## amorphous InGaZnO₄ quenched at 3 K/ps, O atom (neighbours Zn at 1.95 Å (which has 4 O), In at 2.07 Å (5 O), In at 2.08 Å (4 O); 2.57 Å from the defect) at an O vacancy holding two H (charge 0; as two H on metals; the missing O was bonded to 2 In, 1 Ga and 1 Zn; nearest metals Ga at 1.7 Å, Zn at 2.0 Å, In at 2.2 Å, In at 2.6 Å and Zn at 3.3 Å)
LAK ΔSCF on r²SCAN geometries results
remark: not checked against measurements; a learned potential made the glass
core-level O 1s binding-energy shift (relative to its element's mean in the defect-free film): 0.10 eV

## monoclinic HfO2(001) on amorphous SiO2, O atom (bonded to 1 Si at 1.65 Å and 2 Hf at 2.09 to 2.12 Å; 2.4 Å from the defect's centre; 0.2 Å into the monoclinic HfO2 from the interface) at an O vacancy (charge 0; 2.6 Å into the monoclinic HfO2 from the interface) in a stack
HSE06 ΔSCF results
remark: atoms' shifts narrowly missed their lab check; one small model of the interface
core-level O 1s binding-energy shift (relative to the mean line inside the monoclinic HfO2 without the defect): 0.51 eV

## monoclinic HfO2(010) between TiN(001) electrodes, O atom (bonded to 1 Hf at 1.93 Å, 1 Ti at 2.00 Å and 1 La at 2.18 Å; bonded to the added La; 1.9 Å into the monoclinic HfO2(010) from the electrode's outer plane) at La on Hf's site (2.8 Å into the monoclinic HfO2(010) from the electrode's outer plane) in a stack
PBEsol ΔSCF on r²SCAN geometries results
remark: atoms' shifts narrowly missed their lab check; one small model of the interface; the stack has a lower, rebuilt form; the shift's zero is unsure by a few tenths of an eV
core-level O 1s binding-energy shift (relative to the mean line 3 to 5.5 Å from the metal in the monoclinic HfO2(010) without the defect): -0.93 eV
initial-state part of the O 1s shift (relative to the mean line 3 to 5.5 Å from the metal in the monoclinic HfO2(010) without the defect): -0.71 eV
final-state (screening) part of the O 1s shift (relative to the mean line 3 to 5.5 Å from the metal in the monoclinic HfO2(010) without the defect): -0.22 eV

## (101) face of alpha-cristobalite SiO₂ carrying 4.9 hydroxyls per square nanometre as single silanols, O atom (in C13H17HfO4; bonded to C and O; one of 2 alike) of the adsorbed product of the step O-Hf(MeCp)2(OMe)* + O3 → O-Hf(MeCp)(OMe)(MeCpO3)* (earlier: Hf(MeCp)2Me(OMe) binds at O-H and loses Me as CH4), surface coverage 0.61 nm⁻²
r²SCAN ΔSCF on r²SCAN+rVV10 geometries results
remark: not checked against measurements; the product may have lower forms; less sure, as electrons probably drifted into a level that the hole pulls down
core-level O 1s binding-energy shift (relative to O bonded to O in gaseous O3): -2.78 eV
final-state (screening) part of the O 1s shift (relative to O bonded to O in gaseous O3): -1.89 eV